crystal	space group	system	theory	remark	result
ruthenium monosilicide (RuSi)	Pm3̄m	Si_{Ru} center	r2SCAN meta-GGA	-	relaxation volume (216-site supercell) 3.4 Å³; distance from the defect atom to the nearest Si atom 2.58 Å; Bader charge of the Si defect atom -0.05 e
atomic O adsorbed on amorphous HfO2 with 6.7 F per nm²	-	0.84 adsorbates per nm²	r2SCAN+rVV10	not checked against measurements; one small patch, and a learned potential made the glass; the surface is metastable, as it has a lower form; a bond of the surface opens	adsorption energy (negative if bound) -2.47 eV; adsorption energy (against half a free O2 molecule) 0.36 eV